Within r²SCAN, InNd4Os (F-43m) is found to have a shear modulus of 25 GPa and a Young's modulus of 67 GPa.